Computed values

The adsorbed product of the step O-SiMe2(NMe2)* + N2O → O-SiMe(NMe2)(OMe)* + N2 (earlier: SiMe2(NMe2)2 binds at O-H and loses NMe2 as HNMe2) on α-cristobalite SiO2 (101) with silanol number α_OH = 4.9 nm⁻² (single silanols) (θ = 0.61 nm⁻²) was studied in r²SCAN on r²SCAN+rVV10 geometries (remark: the product may have lower forms), where its adsorbate-induced vacuum level shift relative to the adsorbate-free surface equals -0.73 eV.

A Cl atom (in Cl4W; bonded to W, and to Ru of the surface; one of 3 alike) of the adsorbed product of the step WCl5 → WCl4* + Cl* on adsorbate-free Ru (0001) facet (θ = 0.99 nm⁻²) was studied in RPBE ΔSCF on r²SCAN+rVV10 geometries (remark: its lab check passed, but had no case like this; the product may have lower forms), where its Cl 2p3/2 BE (vs. E_F, one-point calibration to experiment) equals 198.91 eV.

An In atom (neighbours O at 2.08, 2.08, 2.15 and 2.20 Å; H at 1.82 Å; nearest metal In at 3.17 Å; 1.82 Å from the defect) at interstitial H (charge -1; as H on metal; nearest metals In at 1.8 Å, Ga at 2.7 Å, Zn at 2.9 Å, Ga at 2.9 Å and In at 2.9 Å) in a-InGaZnO4 (cooling rate 3 K/ps) was studied in r²SCAN ΔSCF (remark: not checked against measurements; a learned potential made the glass; usually not the lowest form at this charge; includes a lasting rearrangement of the glass; without the cell's charged background, about 0.2 eV higher per unit of positive charge), where its In 3d binding energy relative to the average for indium in the defect-free film equals -0.26 eV.

Within RPBE//rev-vdW-DF2, the CHCC/Mo(321) adsorption system (remark: the same calculation in rev-vdW-DF2 missed its lab check) is found to have a ΔE_form (ref. CH4(g) and H2(g)) of 3.28 eV.

Pd_Hf in monoclinic hafnium oxide (total magnetic moment 2 μB for q = +2 and 1 μB for q = +1) was studied in HSE06 (remark: such energies were too low in their lab check), where its vertical emission energy for recombination of a conduction band electron with the defect in charge state +2 equals 4.54 eV.

Within r²SCAN+rVV10 on rev-vdW-DF2 geometries, an ordered monolayer of the thiol C11H24S (R-SH → RS* + H*, R = undecyl, H* on a surface anion) on TiO2(101) (anatase, clean surface) (molecules packed at 5.17 per nm², 2 to a cell) (remark: this kind of calculation missed its lab check; such changes were mostly too negative; protons moved, so the layer isn't quite the equation's product) is found to have a WF shift vs. uncoated substrate (flat-band vacuum-level step) of -1.37 eV.

Within optB88-vdW//rev-vdW-DF2, the reaction CF3C(O)2CHC(CF3)O* → hfac* + O* on Rh(211) (hfac: hexafluoroacetylacetonate) (remark: the same calculation in rev-vdW-DF2 missed its lab check) is found to have an E_a from the adsorbed reactant of 0.33 eV.

Within r²SCAN+rVV10//rev-vdW-DF2, the CH3Br adsorbate on the Si termination of TiSi(210) (axis convention b < c < a) (remark: the same calculation in rev-vdW-DF2 missed its lab check on binding energies) is found to have a harmonic ΔG_ads at 200 °C, 10 Pa of 0.28 eV, a harmonic ΔG_ads at 300 °C, 10 Pa of 0.50 eV and a harmonic ΔG_ads at 400 °C, 10 Pa of 0.72 eV.